Calculated properties

formula & system & method & remark & result \\
\hline
product-side complex on the gas-phase ligand-exchange pathway from MoF5 + AlH3 to MoHF4 + AlH2F & doublet state & ωB97X-D3(BJ) & - & length of the Mo–F bond that is cleaved in the reaction 3.82 Å; MBO of the Mo–F bond that breaks in the reaction 0.00; length of the Al–H bond that is cleaved in the reaction 2.69 Å; MBO of the Al–H bond that breaks in the reaction 0.00; r_Mo–H (bond formed during the reaction) 1.65 Å; Mayer bond order of the new Mo–H bond made by the reaction 0.94 \\
Ge(OH)3-GeH3 + F⁻ reaction in water (Ge-Ge cleavage, Ge cluster model) & microsolvated by 3 extra waters, 1 mol/L etchant, associative route & ωB97M-V/SMD//B3LYP-D4 & this method missed its lab check & Gibbs free energy of association of the separated reactants into the reactant complex at 25 °C 27.7 kJ/mol; ΔG for forming the first intermediate, an adduct, from the separate reactants at 25 °C 36.2 kJ/mol; ΔG(TS2, Ge–Ge cleavage) vs. separated reactants at 25 °C 124.4 kJ/mol; G(INT2) − G(separated reactants) at 25 °C (bond broken, new group on the center) 117.7 kJ/mol; ΔG(separated reactants → H-transfer TS3) at 25 °C 131.1 kJ/mol; Gibbs energy ΔG of the post-reactive complex relative to the reactants at infinite separation (25 °C) 13.2 kJ/mol \\
Al0.67Sc0.33N:Ga (16.7 cat%), layered hexagonal structure with the layers fixed flat & film constrained in plane to the (0001) net of the wurtzite phase, equibiaxial strain +1%, alloy modeled by one Al24Sc16Ga8N48 SQS & r2SCAN+rVV10 & - & average Bader charge of Al 2.51 e; average Bader charge of Sc 1.86 e; average Bader charge of Ga 1.69 e; average Bader charge of N -2.16 e \\
Si2N2O on Si(001) & Si dangling bond (backed by three Si, a centre of the Pb family) near the interface, 0.8 Å into the Si from interface 1, total charge 0, reaction: Si-H + HF → Si-F + H2 & RPBE + transition-state theory with a kT/h prefactor & one path at one site in one model; an end point may not be fully relaxed; not checked against measurements & log10 kr (s⁻¹, ZPE-corrected, T = 125 °C) 0.1; log10 kr (s⁻¹, ZPE-corrected, T = 400 °C) 5.6 \\
isolated neutral P–Cs atom pair & different orbitals for different spins, lowest state found & scalar-relativistic PBE0 & unlike r2SCAN's & Nα − Nβ at R = 1 Å 0.00 \\
CH2CH adsorbed on Al3Sc(111) exposing both Al and Sc atoms & - & rev-vdW-DF2 & this method missed its lab check & E_form using CH4 gas and H2 gas as references 2.00 eV \\
amorphous In-Ga-Mg oxide (In:Ga:Mg = 1:1:1) & - & TASK & a learned potential made the glass; not checked against measurements & average effective mass of electrons 0.357 mₑ \\
monoclinic (P21/c) Hf0.5Zr0.5O2 with Y on 6.25% of the cation sites, Ge on 3.12% of the cation sites and compensating vacancies on 1.56% of the O sites & stress-free, one quasi-random Zr15Hf14Y2GeO63 cell & r2SCAN+rVV10 & not checked against measurements & Hill bulk modulus, BH 178 GPa; Hill-averaged shear modulus 89 GPa \\
gaseous MnCl(CO) & name: carbonylchloromanganese & B2GP-PLYP-D3(BJ)//ωB97X-D3(BJ) & not checked against measurements; spin-contaminated & ionization energy without geometry relaxation 7.35 eV; adiabatic ionisation energy 6.83 eV; vertical electron affinity EA_v 1.03 eV \\
dimer-reconstructed Si(100)-(2×1) surface with each dimer atom capped by one Cl & etch step (*Si)SiCl3 + HCl(g) → *SiH + SiCl4(g) (HCl breaking the last Si-Si back bond; once the site has reacted with 2 HCl), A = 1.18 nm² per surface cell & r2SCAN+rVV10 & not checked against measurements; includes the strain of a crowded layer; other bonds change too & energy of reaction between the separated reactants and the separated products -1.56 eV; E(adsorbed products) − E(separated reactants) -1.95 eV; E_des of the gaseous product 0.38 eV \\
the fcc Cu(111) / 7.5 N atoms per nm² / fcc Cu(111) junction & listed from the bottom up, close-packed rows parallel, the two leads twinned & DFT-PBEsol & the same calculation in r2SCAN missed its lab check; an idealized interface; the parted faces rebuild; a lower structure may exist & work of separation at the weakest cut 2.48 J/m2 \\
clean Mo(110) surface & reaction Ru(dmpd)2 → C14H21Ru* + H* (by C-H scission; Ru(dmpd)2 = bis(2,4-dimethylpentadienyl)ruthenium), slab cell with a surface area of 1.12 nm² & RPBE//r2SCAN+rVV10 & r2SCAN+rVV10 missed its lab check on barriers; the adsorbed molecule has a nearly broken bond & activation barrier from the adsorbed state 0.29 eV \\